{"compound": "TiO2 in the rutile structure with Ge occupying 1 of the Ti sites in 8 formula units", "system": "(001) film at +2% biaxial strain, space group C2/m, the ideal rutile cell's axes a ≤ b, single domain at 0 K and fixed strain", "method": "LDA", "remark": "the same calculation in r2SCAN+rVV10 missed its lab check; functionals disagree on whether it's polar; undoped rutile TiO2 comes out much too soft", "lowest principal static permittivity": 85.1, "middle principal static permittivity": 205, "highest principal static permittivity": 370}
{"compound": "amorphous In2O3", "system": "O atom (neighbours In at 2.04 Å (which has 4 O), In at 2.22 Å (6 O), In at 2.29 Å (6 O), In at 2.42 Å (6 O); 3.42 Å from the defect) at an O vacancy (charge +1; the missing O was bonded to 4 In; nearest metals In at 2.0 Å, In at 2.2 Å, In at 2.3 Å, In at 2.7 Å and In at 3.4 Å)", "method": "LAK on r²SCAN geometries", "remark": "a learned potential made the glass; it may ionize in a larger cell; this form is never the stable one in HSE06", "net s spin on the atom (in its PAW sphere) [electrons]": 0.003, "net p spin on the atom (in its PAW sphere) [electrons]": 0.038}
{"compound": "gas-phase dissociative ionization e⁻ + Nb(OMe)3 → Nb(OMe)2⁺ + OCH3 + 2 e⁻", "method": "r²SCAN-D4//ωB97X-D3(BJ)", "remark": "not checked against measurements", "thermochemical threshold energy at 0 K [eV]": 10.73}
{"compound": "bare α-MoO3(010)", "system": "ligand transfer O* + MoF6 → O-MoF5* + F*, which hands F to a top Mo atom (originally bonded to 6 O), 1.29 nm² cell", "method": "ωB97M-V//r²SCAN+rVV10", "remark": "not checked against measurements; a higher saddle may lie on the way; a lower path may exist; the slab may be too thin", "activation barrier (from the adsorbed state) [eV]": 1.21, "transition-state energy (relative to the separated reactants) [eV]": 0.84, "reverse barrier [eV]": 0.35, "overall barrier (largest rise from any state to a later one) [eV]": 1.21}
{"compound": "gaseous SeF4", "system": "name: selenium tetrafluoride", "method": "binary-encounter-Bethe (BEB) theory on Hartree-Fock orbitals with an ωB97M-V threshold", "remark": "not checked against measurements", "peak total electron-impact ionization cross section [Å²]": 6.51, "electron energy at the peak of the ionization cross section [eV]": 119}
{"compound": "elementary step CH4* → CH3* + H* on CH-covered Ir(111) with 7.8 preadsorbed CH per nm²", "system": "1.03 nm² cell", "method": "rev-vdW-DF2", "remark": "this method missed its lab check on clean surfaces' barriers", "activation barrier from the adsorbed reactant [eV]": 1.06, "reverse activation barrier from the separately adsorbed products [eV]": 0.78, "energy of the transition state relative to the gas-phase reactant [eV]": 0.89, "energy of the transition state less that on the clean surface, both relative to the gas [eV]": 0.45}
{"compound": "the reaction Al(CH3)3Cl* → Al(CH3)3* + Cl* on Al/Co-terminated CoAl(110)", "method": "RPBE//rev-vdW-DF2", "remark": "the barrier may be too low, as DFT didn't follow the whole path", "activation barrier from the adsorbed reactant [eV]": 0.14}
{"compound": "thermal Rh ALD (precursor: Rh(C2H4)2(acac), reactant: CH3OH, substrate: Rh(211))", "system": "doses: 10 Pa for 2 s then 100 Pa for 10 s, with 5 s purges, acac: acetylacetonate", "method": "a mean-field microkinetic model on RPBE//rev-vdW-DF2 (worse than guessing on published processes)", "remark": "this model missed its lab check; every site acts as a step edge in the model; the model has no sink for the precursor's carbon, so any that stays limits growth; saturation is unsure, as dense layers rebuild the surface; no growth of Rh, with solid C favoured; that may be false, as this functional puts deposition too far uphill; not yet steady", "net Rh growth per cycle (100 °C) [atoms/nm²]": 0.0068, "net Rh growth per cycle (200 °C) [atoms/nm²]": 0.013, "net Rh growth per cycle (300 °C) [atoms/nm²]": 0.00, "net Rh growth per cycle (400 °C) [atoms/nm²]": 0.00}
{"compound": "InGaZnO4 (amorphous, low density, 5.24 g/cm³)", "system": "O atom (bonded to 2 Ga and 1 Zn at 1.84 to 1.97 Å), defect-free, quenched sample 2", "method": "HSE06 on r²SCAN geometries", "remark": "such values missed their lab check; a learned potential made the glass", "quadrupole coupling C_Q of ¹⁷O [MHz]": 4.55}
{"compound": "bare (110) face of tungsten", "system": "reaction HfCp(NMe2)3 → C11H22HfN3* + H* (by C-H scission; HfCp(NMe2)3 = (cyclopentadienyl)tris(dimethylamido)hafnium) at a full inhibitor layer of C6H6 (bound by C6H6 → C6H5* + ½ H2; 2.7 per nm²), less one molecule per cell,, 1.48 nm² cell, gas at 10 Pa", "method": "transition-state theory on optB88-vdW//r²SCAN+rVV10", "remark": "not checked against measurements; assumes that the H is carried off; with estimated vibrations", "log10 of the net rate per site in s⁻¹, ignoring competing reactions (150 °C)": 0.3, "log10 of the net rate per site in s⁻¹, ignoring competing reactions (250 °C)": 0.0, "log10 of the net rate per site in s⁻¹, ignoring competing reactions (350 °C)": -1.1}
{"compound": "the reaction Al(CH3)ClI* → AlClI* + CH3* on Al-terminated Al3Ti(110)", "method": "r²SCAN+rVV10//rev-vdW-DF2", "remark": "the same calculation in rev-vdW-DF2 missed its lab check; the top lies below the separated reactants or products", "activation barrier from the adsorbed reactant [eV]": 0.34, "energy of the transition state relative to the gas-phase reactant [eV]": -1.64}
{"compound": "the gas-phase dissociative electron attachment e⁻ + GeF2Br2 → GeFBr2⁻ + F", "method": "PBE0-D3(BJ)//ωB97X-D3(BJ)", "remark": "not checked against measurements", "thermochemical threshold energy at 0 K [eV]": 1.14}
{"compound": "bare (110) face of molybdenum", "system": "reaction Ru(EtCp)2 → C14H17Ru* + H* (by C-H scission; Ru(EtCp)2 = bis(ethylcyclopentadienyl)ruthenium) at a full inhibitor layer of acetic acid (bound by AcOH → C2H3O* + O* + ½ H2; 3.9 per nm²), 1.54 nm² cell, gas at 10 Pa", "method": "transition-state theory on rev-vdW-DF2//r²SCAN+rVV10", "remark": "not checked against measurements; with estimated vibrations", "Arrhenius activation energy of the reaction from the adsorbed state (250 °C) [eV]": 1.47, "log10 of the rate constant of the reaction from the adsorbed state in s⁻¹ (250 °C)": -1.2, "log10 of the reverse rate constant in s⁻¹ (250 °C)": 4.7, "log10 of the reaction probability per collision (250 °C)": -12.1}
{"compound": "4H-SiC", "space_group": "P63mc", "system": "interstitial O next to interstitial O, in its lowest form at each charge", "method": "HSE06", "remark": "not checked against measurements", "relaxation volume (charge -2, Fermi level at the valence band top) [Å³]": 17.2, "relaxation volume (charge -2, Fermi level at the conduction band bottom) [Å³]": 16.5, "slope of the formation energy with tensile biaxial strain in the (001) plane (charge -2, Fermi level at the valence band top) [meV/%]": -476, "slope of the formation energy with tensile strain under uniaxial stress along [100] (charge -2, Fermi level at the valence band top, minimum over orientations) [meV/%]": -250, "slope of the formation energy with tensile strain under uniaxial stress along [100] (charge -2, Fermi level at the valence band top, maximum over orientations) [meV/%]": -65}
{"compound": "surface-bound Nb(CO)4 on silicon-terminated NbSi2(10-12)", "method": "rev-vdW-DF2", "remark": "the surface itself rearranges", "shortest bond from adsorbate Nb to surface Si [Å]": 2.60, "shortest bond from adsorbate Nb to surface Nb [Å]": 3.10, "shortest bond from adsorbate C to surface Si [Å]": 1.90, "shortest bond from adsorbate C to surface Nb [Å]": 2.18, "shortest bond from adsorbate O to surface Nb [Å]": 2.25, "longest Nb-C bond length within the adsorbate [Å]": 2.47}
{"compound": "non-crystalline Ga-Zn oxide of metal composition Ga:Zn = 1:5", "system": "O atom (neighbours Zn at 1.90 Å (which has 4 O), Zn at 1.94 Å (5 O), Zn at 1.97 Å (4 O); 2.48 Å from the defect) at interstitial H (charge 0; as H on metal; nearest metals Zn at 1.7 Å, Zn at 1.8 Å, Zn at 2.4 Å, Zn at 2.7 Å and Zn at 3.4 Å)", "method": "LAK on r²SCAN geometries", "remark": "a learned potential made the glass; the structure isn't a minimum in HSE06; this form is never the stable one in HSE06", "isotropic ¹⁷O hyperfine coupling [MHz]": -34.7, "principal ¹⁷O hyperfine value (smallest in size) [MHz]": -7.8, "principal ¹⁷O hyperfine value (middle in size) [MHz]": -8.7, "principal ¹⁷O hyperfine value (largest in size) [MHz]": -87.8}